Computed values

GGA-PBEsol gives ZnLaAg₂ (space group No. 166) (with the lattice vectors of MgLaAg₂) (remark: without LO-TO splitting) a highest zone-center phonon of 139 cm-1. r²SCAN predicts that InAl₃Sb₂As₂ (space group No. 8) (-0.8% (010) biaxial strain) has an energy relative to the unstrained cell of 1.371 meV/atom and a mean in-plane stress, positive in tension of -1.011 GPa. SevenNet-0 (machine-learned potential) gives SrLaAg2Ga2 (space group P-3m1) an elastic constant C44 of 13.51 GPa, a Poisson's ratio (Hill average) of 0.340, a longitudinal speed of sound in a polycrystal of 3.177 km/s, a transverse speed of sound in a polycrystal of 1.565 km/s and an elastic Debye temperature of 177.2 K. HSE predicts that α-quartz silicon(IV) oxide has a calculated band gap of 7.81 eV. In the lab, it shows a band gap of 8.9 eV (α-quartz). HSE predicts that AuGaSTe (space group No. 9) has a calculated smallest direct gap of 2.486 eV, a hole mass (harmonic mean over directions) of 0.575 m_e, a shear modulus (Hill average) of 13.28 GPa, a Young's modulus (Hill average) of 33.06 GPa, a Poisson's ratio (Hill average) of 0.245 and a longitudinal speed of sound in a polycrystal of 2.444 km/s. PET-OMat-S (machine-learned potential) gives HfCoCuAl (space group Pmm2) a formation energy of -0.17 eV/atom. SevenNet-0 (machine-learned potential) predicts that Ti2W (space group I4/mmm) (-3% biaxial strain in the (001) plane) has a volume of 15.8 Å³/atom. GGA-PBEsol gives LiNbO3-type ZnPbO₃ (space group No. 161) a volume of 12.2 Å³/atom. r²SCAN predicts that Ag₂Zn (space group No. 139) (+2.4% (100) biaxial strain) has a lowest optical phonon at the zone centre (negative if imaginary) of 74.68 cm⁻¹. r²SCAN gives W₅Mo₄ (space group No. 139) a density of states within about 0.2 eV of the Fermi level of 0.455 states/eV per atom. HSE predicts that Zr₄Cu₃PdAl₄ (space group No. 10) (remark: doubtful: the cells may be in different spin or electronic states, so their differences needn't come from the stated change) has an energy of mixing from ZrCuAl and ZrPdAl in the Imma structure of -7.136 meV/atom. PBEsol+DMFT gives NbWSSe3 (space group P3m1) (remark: doubtful: differences from other cells or methods may come from unequal k-meshes, smearings or other settings) a largest instantaneous moment of a d shell of 1.708 μB.